Crystal  Space group  Case  Functional  Result  experimental value
wurtzite BeO  P63mc  +1% uniaxial strain along [1-100]  r²SCAN  lowest q = 0 optical phonon frequency ν_opt (minus sign if imaginary) 339.4 cm^-1; one-third of the trace of the high-frequency dielectric tensor 2.949; directionally averaged long-wavelength refractive index 1.717  unstrained BeO (P63mc): electronic permittivity 2.95 (square of refractive index); unstrained BeO (bromellite (wurtzite type), P63mc): refractive index 1.719 (at 589 nm)
TiVTa6  P4/mmm  -  PBEsol  lowest q = 0 optical phonon frequency ν_opt (minus sign if imaginary) 77.10 cm^-1; phonon-induced electrical resistivity parallel to the basal plane at room temperature 27.61 μΩ cm; phonon resistivity ρ_ph parallel to c at room temperature 29.44 μΩ cm; e-ph coupling constant 1.335; electronic MFP λ_e (T = 300 K) 1.808 nm  -
CuInSiSe4  I-4  -  PBEsol  lowest q = 0 optical phonon frequency ν_opt (minus sign if imaginary) 62.11 cm^-1  -
Ba2PbF6  Immm  -  r²SCAN  lowest q = 0 optical phonon frequency ν_opt (minus sign if imaginary) 28.80 cm^-1; one-third of the trace of the high-frequency dielectric tensor 2.545; directionally averaged long-wavelength refractive index 1.595  -
Sc2O2Se  P-3m1  -2% uniaxial strain along [0001]  PBEsol  lowest q = 0 optical phonon frequency ν_opt (minus sign if imaginary) 159.2 cm^-1  -
MgLu3O  Pm-3m  +1% biaxial strain in the (111) plane  r²SCAN  lowest q = 0 optical phonon frequency ν_opt (minus sign if imaginary) 100.0 cm^-1  -
NaLi2YP2  P-3m1  on the lattice of NaLi2AcP2  r²SCAN  lowest q = 0 optical phonon frequency ν_opt (minus sign if imaginary) 89.03 cm^-1; one-third of the trace of the high-frequency dielectric tensor 8.708; directionally averaged long-wavelength refractive index 2.951  -
Li2Ga2Se3Te  C2  +1% biaxial strain in the (010) plane  r²SCAN  lowest q = 0 optical phonon frequency ν_opt (minus sign if imaginary) 67.52 cm^-1; one-third of the trace of the high-frequency dielectric tensor 5.726; directionally averaged long-wavelength refractive index 2.393  -
Zn2STe  R3m  -  PBEsol  lowest q = 0 optical phonon frequency ν_opt (minus sign if imaginary) 35.06 cm^-1  -
WMoAgAl9  P312  -  MACE-MPA-0 (machine-learned potential)  lowest q = 0 optical phonon frequency ν_opt (minus sign if imaginary) 92.70 cm^-1  -
NaLiMg2I6  Cm  -  PBEsol  lowest q = 0 optical phonon frequency ν_opt (minus sign if imaginary) 20.78 cm^-1; one-third of the trace of the high-frequency dielectric tensor 3.699; directionally averaged long-wavelength refractive index 1.923  -
Ti5Al2  C2/m  at 6 GPa  r²SCAN  lowest q = 0 optical phonon frequency ν_opt (minus sign if imaginary) 169.1 cm^-1  -
γ-Si3N4  Fd-3m  -  r²SCAN  lowest q = 0 optical phonon frequency ν_opt (minus sign if imaginary) 318.7 cm^-1; isotropic average of the lattice thermal conductivity tensor at room temperature 117.6 W/mK; average lattice thermal conductivity of the isotopically pure crystal at room temperature 121.2 W/mK  Si3N4 (phase not stated): thermal conductivity 30 W/(m K) (bulk material)
ordered CdS0.5Te0.5  I-42d  -  optPBE-vdW  lowest q = 0 optical phonon frequency ν_opt (minus sign if imaginary) 37.92 cm^-1  -
NbRu5Si4  P4/mmm  -  PBEsol  lowest q = 0 optical phonon frequency ν_opt (minus sign if imaginary) 41.76 cm^-1  -
Sn6SiO8  F-43m  -  PBEsol  lowest q = 0 optical phonon frequency ν_opt (minus sign if imaginary) -55.16 cm^-1; one-third of the trace of the high-frequency dielectric tensor 5.716; n_e − n_o 0.000  -